First-principles data

Sn13Pd4Ca7 [P4/m, #83]; r²SCAN; formation energy per atom: -0.64 eV atom⁻¹